Simulation summary

formula; space group; method; remark; highest Γ-point phonon frequency [cm^-1]
RbSr2TaO5; Immm, orthorhombic; PBEsol; without LO-TO splitting; 696
LiO8; Cm; PET-OMAD-S (machine-learned potential); without LO-TO splitting; 1502